{"compound": "intermetallic Mg₂AuZn₃", "space_group": "Fmmm", "system": "neutral magnesium vacancy (next to 4 Au, 2 Mg and 8 Zn), supercell size: 36 atoms", "method": "r²SCAN", "average nearest-neighbor outward relaxation at the defect site [Å]": -0.074, "maximum displacement of a host atom from its unrelaxed position [Å]": 0.281}
{"compound": "Ag₂CdGeTe₂S₂", "space_group": "C2", "method": "LDA", "remark": "doubtful: it includes the strain energy of another functional's geometry", "formation energy from the elements [eV/atom]": -0.17}
{"compound": "KPb2C2O6F", "space_group": "P63/mmc", "system": "sheet, 2 layers", "method": "rVV10", "E_vac − E_CBM [eV]": 2.44}
{"compound": "intermetallic MoAl₅", "space_group": "P6₃22", "system": "indium atom occupying a molybdenum lattice site, 1 out of 8", "method": "r2SCAN+SOC", "DOS within ~0.4 eV of E_F [states/eV per atom]": 0.275}
{"compound": "tantalum niobium molybdenum phosphide TaNbMoP₃", "space_group": "Cm", "system": "neutral tantalum antisite on the molybdenum site, pure-element reservoirs, 36-atom supercell", "method": "HSE06", "remark": "doubtful: it includes the strain energy of another functional's geometry", "defect formation enthalpy ΔH_f [eV]": -1.01}
{"compound": "MgHfN2", "space_group": "R-3m", "method": "MACE-MPA-0+D3(BJ) (machine-learned potential)", "mean atomic volume [Å3/atom]": 10.9}
{"compound": "TiMoSe₂Te₂", "space_group": "C2/m", "method": "r2SCAN+D3(BJ)", "formation energy from the elements [eV/atom]": -0.66}
{"compound": "AmOCl (americium(III) oxychloride)", "space_group": "P4/nmm", "system": "(100) slab, slab thickness = 7.9 Å", "method": "r²SCAN", "highest spin magnetic moment among all atomic sites [μB]": 6.027}